DFT results

mBEEF gives SnGeTa2O6 [C2] a formation energy from the elements of -2.2 eV/atom. hybrid DFT (HSE06) gives monoclinic Cd3MgS3Se [Cm, #8] a formation energy from the elements of -1.0 eV/atom. DFT (PBEsol) gives tetragonal Al2AgZr2 [P4/mbm, #127] a formation energy from the elements of -0.4 eV/atom. DFT (PBEsol) predicts that Ga2GeTe [I-42d] has a formation energy from the elements of -0.2 eV/atom. MACE-MPA-0 (machine-learned potential) gives Ta3Nb5 [P4/mmm] a formation energy from the elements of 0.0 eV/atom. DFT (r2SCAN) predicts that MgCd4ZnTe6 [P3m1] has a formation energy from the elements of -0.6 eV/atom. SevenNet-0 (machine-learned potential) predicts that monoclinic WAs4 [C2/c, #15] (remark: doubtful: it relaxed to a cell whose proportions differ from the given one's by over 8%) has a formation energy from the elements of 0.0 eV/atom. PET-OMAD-S (machine-learned potential) predicts that hexagonal Au5Sc [P-62m, #189] has a formation energy from the elements of -0.4 eV/atom. DFT (PBEsol) gives IrN2 [P21/c] a formation energy from the elements of 0.2 eV/atom. hybrid DFT (HSE06) predicts that tetragonal Bi2PdRuHf2 [I-42d, #122] (remark: doubtful: it includes the strain energy of another functional's geometry) has a formation energy from the elements of -0.6 eV/atom. MACE-MPA-0 (machine-learned potential) gives orthorhombic PtFe2CrZr8 [C222, #21] a formation energy from the elements of -0.2 eV/atom. DFT-LDA gives IrCo3Te8 [C2/m] (remark: doubtful: it includes the strain energy of another functional's geometry) a formation energy from the elements of -0.3 eV/atom. DFT (r2SCAN) gives SrLaPd2As2 [P-3m1] a formation energy from the elements of -1.3 eV/atom. DFT (PBEsol) predicts that rhombohedral Ca2CsO6I [R3, #146] has a formation energy from the elements of -1.8 eV/atom. DFT-LDA predicts that tetragonal Ga4CuY5 [P4/mmm, #123] (remark: doubtful: it includes the strain energy of another functional's geometry) has a formation energy from the elements of -0.6 eV/atom. MACE-MPA-0 (machine-learned potential) gives monoclinic NbZr5B4C [C2/m, #12] a formation energy from the elements of -0.5 eV/atom. rVV10 gives monoclinic Ta2PtS4Se2 [C2/m, #12] a formation energy from the elements of -0.9 eV/atom. PET-OMat-S (machine-learned potential) predicts that monoclinic AlGa3InP5 [Cm, #8] has a formation energy from the elements of -0.4 eV/atom. DFT (PBEsol) predicts that monoclinic Ga5AlPAs2Sb3 [Cm, #8] has a formation energy from the elements of -0.2 eV/atom. hybrid DFT (HSE06) predicts that monoclinic Al3CuNiPdZrHf2 [Pm, #6] has a formation energy from the elements of -0.7 eV/atom. MACE-MPA-0 (machine-learned potential) predicts that tetragonal NiV8 [I4/mmm, #139] has a formation energy from the elements of 0.0 eV/atom. PET-OMAD-S (machine-learned potential) gives NbSn2S6 [P-31m] (remark: doubtful: it includes the strain energy of another functional's geometry) a formation energy from the elements of -0.6 eV/atom. DFT (r2SCAN) predicts that rhombohedral Cd8Sr4CaBa3 [R3m, #160] has a formation energy from the elements of -0.3 eV/atom. DFT (PBEsol) gives Ti2NiSi2 [P4/mbm] a formation energy from the elements of -0.8 eV/atom.